Calculated properties

## a free-standing (100) film of 6 cation layers cut from polar orthorhombic (Pca21) HfO2, polar axis c, 1×2 cell, bare, doped with 1 La for Hf and 1 interstitial H per 51 Å² cell, dopants in the middle layers
r2SCAN+rVV10 results
remark: not checked against measurements; the doped film is only metastable
⟨ECoN⟩ of La: 6.8
average La bond length: 2.388 Å
⟨q_Bader⟩ of La: 2.16 e
closest La···H contact distance: 2.61 Å
average change in host bond vectors far from the dopant sites: 0.07 Å

## isolated slab with 6 metal-atom layers built from bulk P42/nmc Hf0.5Zr0.5O2 in the (101) orientation, indexed on a 3.6 × 3.6 × 5.2 Å cell, Hf and Zr in alternate planes, bare, doped with 2 La for Hf and 1 O vacancy per 45 Å² cell, dopants in the outermost cation layer
r2SCAN+rVV10 results
remark: not checked against measurements; the doped film is only metastable
⟨ECoN⟩ of La: 6.4
average La bond length: 2.423 Å
⟨q_Bader⟩ of La: 2.15 e
shortest interatomic distance d(La–La): 3.57 Å
d_min(La–V_O): 4.14 Å
average change in host bond vectors far from the dopant sites: 0.02 Å